Simulation summary

| Compound | Space group | Case | Theory | Density of states within about 0.4 eV of the Fermi energy [states/eV per atom] |
|---|---|---|---|---|
| Nb2Te3 | P21/m, No. 11 | neutral Te vacancy (5-fold site), calculated in a cell of 30 atoms | mBEEF | 0.478 |